Simulation summary

| crystal | system | method | remark | result |
|---|---|---|---|---|
| CH₃CH(CH₃)OH_ads on molybdenum (110) | - | r²SCAN+rVV10//rev-vdW-DF2 | the same calculation in rev-vdW-DF2 missed its lab check | adsorption energy (negative if bound) -1.19 eV; formation energy (against CH4(g), H2O(g) and H2(g)) 1.18 eV |
| tricarbonyl(2,3-dimethylbutadiene)ruthenium adsorbed on TiN(111), with a full layer of O in the places of the next N, and H on one O in three | coverage 1.08 per nm², intact | vdW-DF2 | not checked against measurements; an idealized termination | adsorption energy (negative if bound) -0.71 eV |
| AlCpCl2 adsorbed on Al-terminated Al3Ta(110) | - | RPBE//rev-vdW-DF2 | the same calculation in rev-vdW-DF2 missed its lab check | adsorption energy (negative if bound) -1.14 eV; formation energy (against Al(s), CH4(g), HCl(g) and H2(g)) 3.29 eV |
| NH2 adsorbed on Si(100)-(2×1), with one NH2 and one H on each dimer, and every NH2 on the same side of the row | coverage 0.85 × 10¹⁴ cm⁻², molecular state | r²SCAN+rVV10 | not checked against measurements; at best metastable, as a reacted form is lower in r2SCAN+rVV10; a bond of the surface opens | adsorption energy (negative if bound) -1.80 eV |
| ZrCp(NMe2)3 adsorbed on hydroxylated monoclinic HfO2(-111), with 2.3 terminal OH, 2.3 bridging OH and 2.3 H2O per nm² | coverage 0.76 × 10¹⁴ cm⁻², molecular state | rev-vdW-DF2//r²SCAN+rVV10 | not checked against measurements | adsorption energy (negative if bound) -0.82 eV |
| octafluorocyclobutane adsorbed on bare Ge(100), with buckled dimers (p(2×2)) | coverage 0.78 × 10¹⁴ cm⁻², molecular state | rev-vdW-DF2//r²SCAN+rVV10 | the same calculation in r2SCAN+rVV10 missed its lab check | adsorption energy (negative if bound) -0.31 eV |
| α-quartz SiO₂(0001) (9.7 geminal silanols per nm²) with adsorbed Cr(CO)₆ | coverage 0.70 × 10¹⁴ cm⁻², molecular state | RPBE-D3//r²SCAN+rVV10 | the same calculation in r2SCAN+rVV10 missed its lab check | adsorption energy (negative if bound) -0.46 eV |
| OH on clean C54-TiSi₂(001) | coverage 0.64 × 10¹⁴ cm⁻², molecular state | RPA@PBEsol//r²SCAN+rVV10 | not checked against measurements; the thin slab distorts; the surface is metastable, as it has a lower form | adsorption energy (negative if bound) -3.91 eV |
| HCl adsorbed on 4H-SiC(000-1), with one H on each top C atom | coverage 1.02 per nm², intact | CCSD(T)-corrected RPA+rSE//r²SCAN+rVV10 | not checked against measurements | adsorption energy (negative if bound) -0.15 eV |
| CO₂ on an a-InGaZnO₄ surface with an OH density of 6.9 nm⁻² | coverage 0.86 × 10¹⁴ cm⁻², molecular state | HSE06-D3//r²SCAN+rVV10 | not checked against measurements; one small patch, and a learned potential made the glass; the surface is metastable, as it has a lower form; at best metastable, as a reacted form is lower in r2SCAN+rVV10; a bond of the surface opens | adsorption energy (negative if bound) -0.83 eV |
| COF2 adsorbed on hydroxylated α-Al2O3(0001), with 15.3 bridging OH per nm² | coverage 0.73 per nm², intact | ωB97M-V//r²SCAN+rVV10 | not checked against measurements | adsorption energy (negative if bound) -0.53 eV |
| AsH3 adsorbed on fluorinated monoclinic ZrO2(-111), with 18.0 F per nm² | coverage 0.75 per nm², intact | rev-vdW-DF2//r²SCAN+rVV10 | not checked against measurements; the surface is metastable, as it has a lower form; a bond of the surface opens | adsorption energy (negative if bound) -0.39 eV |
| HfCl₄ on clean Cu(110) | coverage 0.93 × 10¹⁴ cm⁻², molecular state | rev-vdW-DF2 | the same calculation in r2SCAN+rVV10 missed its lab check | adsorption energy (negative if bound) -1.90 eV |
| Ir(EtCp)(cod) adsorbed on Al/Ir-terminated IrAl(110) precovered with 4.5 Al per nm² | 1.79 nm² cell, cod: 1,5-cyclooctadiene | optB88-vdW//rev-vdW-DF2 | the same calculation in rev-vdW-DF2 missed its lab check on clean surfaces | adsorption energy (negative if bound) -3.02 eV |
| HF adsorbed on fluorinated rutile TiO2(110), with 5.2 terminal F and 5.2 bridging F per nm² | coverage 0.87 per nm², intact | ωB97M-V//r²SCAN+rVV10 | not checked against measurements; depends on the slab's thickness; the surface is metastable, as it has a lower form | adsorption energy (negative if bound) -0.25 eV |
| RuCp2 adsorbed on Al-terminated RuAl(100) precovered with 5.0 C2H5 per nm² | 1.61 nm² surface supercell | r²SCAN+rVV10//rev-vdW-DF2 | the same calculation in rev-vdW-DF2 missed its lab check on clean surfaces | adsorption energy (negative if bound) -0.54 eV; change in adsorption energy from the clean surface (positive if weaker) 0.08 eV |
| SiCl₄_ads on ruthenium (0001) | - | RPBE//rev-vdW-DF2 | the same calculation in rev-vdW-DF2 missed its lab check | adsorption energy (negative if bound) 0.76 eV; formation energy (against HCl(g), SiH4(g) and H2(g)) -1.99 eV |
| NH₃ on the 0.25 ML fcc-O (2×2) precovered Pt(111) surface | coverage 0.94 × 10¹⁴ cm⁻², molecular state | vdW-DF2 | not checked against measurements | adsorption energy (negative if bound) -0.93 eV |
| AlCpI2 adsorbed on Al-terminated γ-TiAl(110) | - | optB88-vdW//rev-vdW-DF2 | the same calculation in rev-vdW-DF2 missed its lab check; some starts fell apart, so it may be short-lived | adsorption energy (negative if bound) -1.94 eV; formation energy (against Al(s), CH4(g), HI(g) and H2(g)) 1.74 eV |
| PH₃ adsorbed on freestanding graphene | coverage 0.77 × 10¹⁴ cm⁻², molecular state | r²SCAN+rVV10 | not checked against measurements | adsorption energy (negative if bound) -0.19 eV |
| AlMeCl2 adsorbed on β-Si3N4(0001) with 6.0 NH2 and 6.0 NH per nm² | coverage 0.67 per nm², intact | r²SCAN+rVV10 | not checked against measurements; counts from the monomer, though the vapour can be largely dimers | adsorption energy (negative if bound) -2.08 eV |
| atomic Cl adsorbed on bare θ-TaN(0001), ending in Ta | surface concentration 1.12E14 cm-2 | RPBE | the same calculation in r2SCAN+rVV10 missed its lab check; the surface is metastable, as it has a lower form | adsorption energy (negative if bound) -4.50 eV; adsorption energy (against half a free Cl2 molecule) -3.20 eV |
| Hacac adsorbed on Ir(211) | Hacac: acetylacetone (enol) | rev-vdW-DF2 | this method missed its lab check | adsorption energy (negative if bound) -2.29 eV; formation energy (against CH4(g), H2O(g) and H2(g)) 3.01 eV |
| HNEtMe adsorbed on bare CoSi2(111), ending in a Si-Co-Si trilayer | coverage 0.91 per nm², intact | vdW-DF2 | not checked against measurements | adsorption energy (negative if bound) -0.85 eV |
| O₃ on a free-standing WS₂ monolayer | coverage 0.72 × 10¹⁴ cm⁻², molecular state | r²SCAN+rVV10 | not checked against measurements | adsorption energy (negative if bound) -0.28 eV |
| acetylacetone (enol) adsorbed on bare Si0.5Ge0.5(100), with buckled dimers (p(2×2)) | coverage 0.82 × 10¹⁴ cm⁻², molecular state | HSE06-D3//r²SCAN+rVV10 | the same calculation in r2SCAN+rVV10 missed its lab check; one random arrangement of the alloy | adsorption energy (negative if bound) -2.08 eV |
| SiH2I2 adsorbed on Si-terminated tetragonal WSi2(112) | - | rev-vdW-DF2 | this method missed its lab check | adsorption energy (negative if bound) -0.63 eV; formation energy (against HI(g), SiH4(g) and H2(g)) -1.97 eV |
| SiHI3 adsorbed on Si-terminated ZrSi2(021) (axes c < a < b) | - | optB88-vdW//rev-vdW-DF2 | the same calculation in rev-vdW-DF2 missed its lab check; some starts fell apart, so it may be short-lived | adsorption energy (negative if bound) -0.85 eV; formation energy (against HI(g), SiH4(g) and H2(g)) -2.91 eV |
| NH₃ on the AlN(0001) surface with three F atoms per four top-layer Al | coverage 1.00 × 10¹⁴ cm⁻², molecular state | rev-vdW-DF2//r²SCAN+rVV10 | not checked against measurements; the slab has an unscreened polarization field; a bond of the surface opens | adsorption energy (negative if bound) -2.52 eV |
| ZnCl2 adsorbed on hydroxylated wurtzite ZnO(0001), with 5.6 bridging OH per nm² | coverage 0.92 per nm², intact | RPBE-D3//r²SCAN+rVV10 | not checked against measurements; the slab has an unscreened polarization field; a bond of the surface opens | adsorption energy (negative if bound) -2.49 eV |
| AlMe2Cl on the clean (100) surface of nickel | coverage 1.04 × 10¹⁴ cm⁻², molecular state | vdW-DF2 | the same calculation in r2SCAN+rVV10 missed its lab check; counts from the monomer, though the vapour can be largely dimers; at best metastable, as a reacted form is lower in r2SCAN+rVV10 | adsorption energy (negative if bound) -0.65 eV |
| cyclo-CH₂CH₂CH₂CH₂CH₂_ads at the Co(0001) surface | - | RPBE//rev-vdW-DF2 | the same calculation in rev-vdW-DF2 missed its lab check | adsorption energy (negative if bound) 0.32 eV; formation energy (against CH4(g) and H2(g)) 4.43 eV |